{"formula": "Cs3RbCdCr3Br12", "sg": "R-3", "xc": "r2SCAN+rVV10", "bulk elastic modulus [GPa]": 31}
{"formula": "Y₂NiRh₃Ge₄", "sg": "P-4m2, no. 115", "xc": "DFT-r2SCAN", "bulk elastic modulus [GPa]": 141}
{"formula": "Fe₃Sn₇", "sg": "Im-3m, no. 229", "xc": "DFT-r2SCAN", "bulk elastic modulus [GPa]": 59}
{"formula": "Ti₃MnFe₄Co₄AlSi₃", "sg": "R3m, no. 160", "xc": "DFT-r2SCAN", "bulk elastic modulus [GPa]": 224}
{"formula": "Li₅CoO₄", "sg": "P2/c, no. 13", "xc": "DFT-r2SCAN", "bulk elastic modulus [GPa]": 113}
{"formula": "AgBiF₄", "sg": "I4₁/amd, no. 141", "xc": "DFT-r2SCAN", "bulk elastic modulus [GPa]": 83}
{"formula": "Mo3C2H", "sg": "P63/mmc", "xc": "DFT-r2SCAN", "bulk elastic modulus [GPa]": 325}
{"formula": "Ba₈Sc₂Cr₄Hf₅V₂As₂O₂₀", "sg": "P4/mmm, no. 123", "xc": "DFT-PBEsol", "bulk elastic modulus [GPa]": 133}